Simulation summary

## Ga3B3N4As2 [Amm2]
vdW-DF-cx results
density of states within about 0.4 eV of the Fermi level: 0.164 states/eV per atom

## USSe [Pnma], +1% uniaxial strain along [100]
rVV10 results
density of states within about 0.4 eV of the Fermi level: 1.402 states/eV per atom
spin polarisation near the Fermi level: 96.96 %
largest spin moment on one atom: 1.919 μB

## Pt2Si3 [P6_3/mmc]
WC results
density of states within about 0.2 eV of the Fermi level: 0.294 states/eV per atom

## Fe7Ga3 [C2/m]
MACE-MPA-0 (machine-learned potential) results
formation energy: -0.09 eV per atom

## CsIBr [C2/m], C2/m ordering, 50% unlike pairs
HISS results
remark: doubtful: it includes the strain energy of another functional's geometry
energy relative to the Cm order with 100% unlike pairs: -52.11 meV/atom

## Pt4Ni3Sn [I4/mmm], AFM stacking of FM (100) layers
DFT (PBEsol) results
calculated band gap: 0.00 eV

## NaBrF2 [R-3m]
PET-OMat-S (machine-learned potential) results
volume: 19.2 Å³ per atom

## Sr3CaO12 [C2], +5.4% shear deformation between [010] and [001]
DFT (r2SCAN) results
mean distance to the nearest neighbour: 1.713 Å
shortest distance from Ca to its first shell of neighbours: 2.359 Å
longest distance from Ca to its first shell of neighbours: 2.428 Å

## MoSn2S2Se4 [P3m1], at 6 GPa
rev-vdW-DF2 results
density of states within about 0.2 eV of the Fermi level: 0.201 states/eV per atom

## NbF5 [P4/n], at 1.5 GPa
r²SCAN+D3(BJ) results
mean electron effective mass: 2.73 electron masses

## MgLa2CoO6 [R-3], +0.8% [0001] uniaxial strain
optB86b-vdW results
calculated band gap: 0.00 eV

## Cu2Al3 [P-3m1]
EAM (force field) results
volume: 13.7 Å³ per atom

## HfNb3Pt8 [Immm]
vdW-DF results
density of states within about 0.4 eV of the Fermi level: 0.425 states/eV per atom

## demicheleite-(I) (BiSI)
rev-vdW-DF2 results
mean electron effective mass: 0.33 electron masses

## monoclinic CBr4 [C2/c], at 6 GPa
DD-RSH-CAM results
calculated band gap: 4.16 eV

## Pt2Al3 [P-3m1], -2.4% uniaxial strain along [0001]
DFT (r2SCAN) results
lattice constant a: 4.234 Å
lattice constant c: 5.070 Å
density: 9.940 g/cm³
mean distance to the nearest neighbour: 2.478 Å
shortest distance from Al to its first shell of neighbours: 2.452 Å
longest distance from Al to its first shell of neighbours: 3.026 Å
lab value: unstrained Pt2Al3 (hexagonal, P-3m1): a = 4.209 Å; unstrained Pt2Al3 (phase not stated): density 9.862 g/cm³ (phase stable below 1794 K, X-ray)

## Mn3GaVSe8 [R3m]
DFT (r2SCAN) results
remark: doubtful
calculated band gap: 0.00 eV

## GeSn2S4Se2 [C2/m], constrained to the HfSn2S4Se2 lattice
HSE06+D3 results
calculated smallest direct gap: 1.612 eV

## MgCd6ZnS8 [P-42m], at 1 GPa
hybrid DFT (HSE06) results
lattice constant a: 5.767 Å
lattice constant c: 11.54 Å
density: 4.414 g/cm³
mean distance to the nearest neighbour: 2.450 Å
shortest distance from S to its first shell of neighbours: 2.359 Å
longest distance from S to its first shell of neighbours: 2.536 Å

## CoAu5Al2Bi2 [P3m1]
mBEEF results
remark: doubtful: it includes the strain energy of another functional's geometry
formation energy: -0.11 eV per atom

## C8H18N2Te4 [C2/m]
optB88-vdW results
hole mass (harmonic mean over directions): 1.217 m_e

## Ni3Al [Cmmm]
DFT-LDA results
formation energy: -0.38 eV per atom
lab value: Ni3Al (L1_2, Pm-3m): formation enthalpy -37.5 kcal/mol

## Ba2Ga2O5 [Ima2], constrained to the Ba2In2O5 lattice
mTASK results
remark: doubtful
hole mass (harmonic mean over directions): 3.075 m_e

## CrMo3 [Fm-3m], at 5 GPa
hybrid DFT (HSE06) results
volume: 14.2 Å³ per atom

## LuIrAl [P-62m], -3.6% biaxial strain in the (0001) plane
PET-OMAD-S (machine-learned potential) results
lowest optical phonon at the zone centre (negative if imaginary): 86.94 cm⁻¹

## PdPt4 [C2/m], -0.5% uniaxial strain along [010]
SevenNet-l3i5 (machine-learned potential) results
energy relative to the unstrained cell: 0.218 meV/atom
uniaxial stress, positive in tension: -0.890 GPa

## MoCr4In [F-43m]
DFT (PBEsol) results
Poisson's ratio (Hill average): 0.313
longitudinal speed of sound in a polycrystal: 6.452 km/s
transverse speed of sound in a polycrystal: 3.365 km/s
elastic Debye temperature: 474.5 K

## V2ZrPd4Ge2Si2 [Immm]
DFT (r2SCAN) results
net magnetic moment: 0.40 μB per atom

## Cs2RuCl2Br4 [I4/mmm]
LAK results
net magnetic moment: 0.22 μB per atom

## In3Al4AsBi6 [R3m], +1.6% uniaxial strain along [0001]
GAM results
volume: 37.3 Å³ per atom

## Na3AsS4 [I-42m]
DFT (r2SCAN) results
volume: 26.7 Å³ per atom

## CrMo2C2 [R-3m], constrained to the VMo2C2 lattice
hybrid DFT (HSE06) results
density of states within about 0.2 eV of the Fermi level: 0.342 states/eV per atom
spin polarisation near the Fermi level: -8.75 %
largest spin moment on one atom: 2.330 μB